{"formula": "Al2Sc", "sg": "Fd-3m", "case": "exactly stoichiometric", "xc": "PBEsol + transition-state theory with r2SCAN vibrations", "remark": "the same calculation in r2SCAN missed its lab check on diffusion in compounds; a lower path may exist", "Ea of the net-transport (non-tracer) diffusivity of Sc at 300 °C [eV]": 3.02, "base-10 logarithm of the net-transport diffusion coefficient of scandium, as distinct from its tracer value, in cm²/s at 100 °C": -41.9, "base-10 logarithm of the net-transport diffusion coefficient of scandium, as distinct from its tracer value, in cm²/s at 300 °C": -27.8, "base-10 logarithm of the net-transport diffusion coefficient of scandium, as distinct from its tracer value, in cm²/s at 400 °C": -23.8}
{"formula": "ScAl", "sg": "Pm-3m", "case": "0.2 at% Sc above stoichiometry", "xc": "PBEsol + transition-state theory with r2SCAN vibrations", "remark": "the same calculation in r2SCAN missed its lab check on diffusion in compounds; a lower path may exist", "Ea of the net-transport (non-tracer) diffusivity of Sc at 300 °C [eV]": 2.54, "base-10 logarithm of the net-transport diffusion coefficient of scandium, as distinct from its tracer value, in cm²/s at 100 °C": -35.5, "base-10 logarithm of the net-transport diffusion coefficient of scandium, as distinct from its tracer value, in cm²/s at 300 °C": -24.3, "base-10 logarithm of the net-transport diffusion coefficient of scandium, as distinct from its tracer value, in cm²/s at 400 °C": -20.8}
{"formula": "Al3Sc", "sg": "Pm-3m", "case": "exactly stoichiometric", "xc": "PBEsol + transition-state theory with r2SCAN vibrations", "remark": "the same calculation in r2SCAN missed its lab check on diffusion in compounds; a lower path may exist", "Ea of the net-transport (non-tracer) diffusivity of Sc at 300 °C [eV]": 3.97, "base-10 logarithm of the net-transport diffusion coefficient of scandium, as distinct from its tracer value, in cm²/s at 100 °C": -53.0, "base-10 logarithm of the net-transport diffusion coefficient of scandium, as distinct from its tracer value, in cm²/s at 300 °C": -34.3, "base-10 logarithm of the net-transport diffusion coefficient of scandium, as distinct from its tracer value, in cm²/s at 400 °C": -29.1}
{"formula": "ScSi", "sg": "Cmcm", "case": "0.2 at.% excess Sc", "xc": "PBEsol + transition-state theory with r2SCAN vibrations", "remark": "the same calculation in r2SCAN missed its lab check on diffusion in compounds; a lower path may exist", "Ea of the net-transport (non-tracer) diffusivity of Sc along b at 300 °C [eV]": 3.68, "log₁₀ of the b-axis Sc diffusivity for net mass transport (not the tracer diffusivity) in cm²/s at 100 °C": -51.9, "log₁₀ of the b-axis Sc diffusivity for net mass transport (not the tracer diffusivity) in cm²/s at 300 °C": -34.6, "log₁₀ of the b-axis Sc diffusivity for net mass transport (not the tracer diffusivity) in cm²/s at 400 °C": -29.8}